Simulation summary

When the reaction O-H* + RuO4 → O-RuO3(OH)* at a full inhibitor layer of butyltrihydroxysilane (bound by Si(nBu)(OH)3 + H* → SiC4H11O2* + H2O; 2.8 per nm²), less one molecule per cell, on amorphous SiO2 with 4.1 OH/nm² (1.45 nm² cell, gas at 10 Pa) is calculated with transition-state theory on r²SCAN+rVV10 (remark: not checked against measurements; one patch of a glass that a learned potential made; the product can fall back, so it assumes a further step that takes 1 s; the slab has a lower form; with estimated vibrations), the log10(net TOF / s⁻¹) at 150 °C, without competing reactions is -16.0, the log10(net TOF / s⁻¹) at 250 °C, without competing reactions is -15.3 and the log10(net TOF / s⁻¹) at 350 °C, without competing reactions is -14.7. When an N atom (in a molecule with no bond to the surface; bonded to H and 2 Si; accepting an H bond from O, donating an H bond to O) of intact adsorbed SiMe3(NHSiMe3) on amorphous InGaZnO4 with 6.9 OH groups/nm² (coverage 0.86 per nm²) is calculated with r²SCAN ΔSCF on r²SCAN+rVV10 geometries (remark: not checked against measurements; one small patch, and a learned potential made the glass; the surface is metastable, as it has a lower form), the core-level N 1s binding-energy shift (relative to N bonded to H and 2 Si in gaseous SiMe3(NHSiMe3)) is -0.55 eV, the initial-state part of the N 1s shift (relative to N bonded to H and 2 Si in gaseous SiMe3(NHSiMe3)) is 0.57 eV and the final-state (screening) part of the N 1s shift (relative to N bonded to H and 2 Si in gaseous SiMe3(NHSiMe3)) is -1.12 eV.